DFT results

HISS gives S on C's site next to a vacancy of Si in 4H-SiC (space group P63mc) (on the hexagonal site of C and the quasi-cubic site of Si, net spin 1 μB at charge -1 and 0 μB at charge -2) (remark: such barriers missed their lab check, and real ones can be far lower) an Eb,n (classical, CC diagram, q = -1 before capture) of 0.18 eV, a Marcus-theory energy barrier to electron capture, initial charge -1 of 0.18 eV and a nonradiative hole capture barrier in the Marcus approximation, charge state -2 before capture of 2.50 eV.
HISS gives a pair made of hydrogen in an interstitial position and tungsten replacing hafnium in monoclinic HfO2 (space group P21/c, no. 14) (net spin 2 μB at charge -1 and 1 μB at charge -2, in a metastable form at charge -2) (remark: such barriers missed their lab check, and real ones can be far lower) an Eb,n (classical, CC diagram, q = -1 before capture) of 0.22 eV.